Crystal  Space group  System  Functional  DOS within ~0.4 eV of EF [states/eV per atom]
CaAu8Al4 intermetallic  No. 12  Ge replacing Al, 1 in 8  hybrid DFT (HSE06)  0.261